Simulation summary

compound, symmetry, theory, calculated band gap [eV]
B2 CeTe, -, GGA-PBEsol, 0.0
Mg6SeSTe4, "C2/m, no. 12", PBEsol0, 1.8